{"compound": "Cu(111)/YF3(001) (β-YF3 structure)", "method": "r2SCAN+rVV10", "remark": "this method failed a lab check: a work of adhesion's change between two substrates", "work of separation [J m⁻²]": 0.62, "work of adhesion Wad (at most 2γ_metal) [J m⁻²]": 0.62, "angle of contact [°]": 132}
{"compound": "orthorhombic HfTe5(010)/hexagonal Re(10-10) junction", "method": "r2SCAN+rVV10", "work of separation [J m⁻²]": 1.81, "minimum distance across the interface d_min [Å]": 2.63, "contact potential difference [eV]": -0.05}
{"compound": "orthorhombic MgTi2O5(110)/orthorhombic YScO3(110) junction", "method": "r2SCAN+rVV10", "work of separation [J m⁻²]": 1.62, "minimum distance across the interface d_min [Å]": 1.78, "interface dipole (ID) [eV]": 1.47}
{"compound": "cubic NiSi2(110)/cubic AlSb(110) junction", "method": "r2SCAN+rVV10", "remark": "this method failed a lab check: work of separation", "work of separation [J m⁻²]": 1.22}
{"compound": "hexagonal LaGa2(10-11)/rhombohedral Bi(0001) junction", "method": "r2SCAN+rVV10", "work of separation [J m⁻²]": 0.90, "minimum distance across the interface d_min [Å]": 2.84, "contact potential difference [eV]": -0.44}
{"compound": "tetragonal Na2HgO2(001)/tetragonal CuBSe2(103) junction", "method": "r2SCAN+rVV10", "work of separation [J m⁻²]": 0.47, "minimum distance across the interface d_min [Å]": 1.91, "interface dipole (ID) [eV]": -1.76}
{"compound": "cubic Fe(111)/hexagonal GaS(0001) junction", "method": "r2SCAN+rVV10", "remark": "this method failed a lab check: work of separation", "work of separation [J m⁻²]": 0.94}
{"compound": "cubic LaPd3(111)/cubic CaF2(111) junction", "method": "r2SCAN+rVV10", "remark": "this method failed a lab check: work of separation", "work of separation [J m⁻²]": 0.58}
{"compound": "Fd-3m NdMg2(100) on I4/mmm Sr3Ti2O7(001)", "method": "r2SCAN+rVV10", "remark": "this method failed a lab check: work of separation", "work of separation [J m⁻²]": 1.25}
{"compound": "cubic Co2MnSi(110)/rhombohedral Ba3V2O8(01-12) junction", "method": "r2SCAN+rVV10", "remark": "this method failed a lab check: work of separation", "work of separation [J m⁻²]": 0.81}
{"compound": "I4/mcm W5Si3(101) on Pmmn Cu3Sn(100)", "method": "r2SCAN+rVV10", "work of separation [J m⁻²]": 2.97, "minimum distance across the interface d_min [Å]": 2.43, "contact potential difference [eV]": 0.05}
{"compound": "P63/mmc CuS(0001) on Im-3m W(111)", "method": "r2SCAN+rVV10", "work of separation [J m⁻²]": 3.78, "minimum distance across the interface d_min [Å]": 2.22, "contact potential difference [eV]": -0.33}
{"compound": "cubic ErMg(100)/orthorhombic LaRhO3(100) junction", "method": "r2SCAN+rVV10", "remark": "this method failed a lab check: work of separation", "work of separation [J m⁻²]": 5.88}
{"compound": "hexagonal TaS2(0001)/cubic Mg2Ge(111) junction", "method": "r2SCAN+rVV10", "remark": "this method failed a lab check: work of separation", "work of separation [J m⁻²]": 1.12}
{"compound": "P4/nmm SnO(001) on Pm-3m SrTiO3(100)", "method": "r2SCAN+rVV10", "work of separation [J m⁻²]": 0.58, "minimum distance across the interface d_min [Å]": 3.03, "interface dipole (ID) [eV]": -1.05}
{"compound": "monoclinic Li3TaO4(001)/rhombohedral CuCrO2(1-102) junction", "method": "r2SCAN+rVV10", "work of separation [J m⁻²]": 1.80, "minimum distance across the interface d_min [Å]": 1.90, "interface dipole (ID) [eV]": -0.25}